LuScMn₂Ru₂Si₂Ge₂ [C222], superlattice period 1 + 1; optPBE-vdW; density of states N(E) averaged over approximately EF ± 0.4 eV 0.506 states/eV per atom; DOS spin polarization near EF -3.95 %; largest atomic spin magnetic moment 2.637 μB
NiSnBiSb [Pm], 1 + 1 superlattice; rSCAN; density of states N(E) averaged over approximately EF ± 0.4 eV 0.575 states/eV per atom
Pd2AgAl [P4/mmm]; DFT (LDA); density of states N(E) averaged over approximately EF ± 0.4 eV 0.296 states/eV per atom
TaPt₃ [P6̄m2]; DFT (r2SCAN); density of states N(E) averaged over approximately EF ± 0.4 eV 0.621 states/eV per atom